| crystal | symmetry | theory | result |
|---|---|---|---|
| tetragonal La1 Sn2 Zn2 | I4/mmm | r2SCAN | V/N 23.9 A^3/atom |
| tetragonal La2 Pd9 Y1 | P4/mmm | r2SCAN | optical reflectivity R at 450 nm 53 %; optical reflectivity R at 550 nm 50 %; optical reflectivity R at 633 nm 49 %; optical reflectivity R at 650 nm 49 % |
| orthorhombic Ni1 Pt6 Rh5 | Immm | r2SCAN | Ni–Pt nearest-neighbor distance 2.69 Å; Rh–Pt nearest-neighbor distance 2.69 Å; nearest-neighbour spacing d(Rh–Rh) 2.71 Å |
| tetragonal Ni8 Rh1 | I4/mmm | r2SCAN | volume scaling exponent of the magnetic moment 0.63; bulk modulus (K) 223 GPa |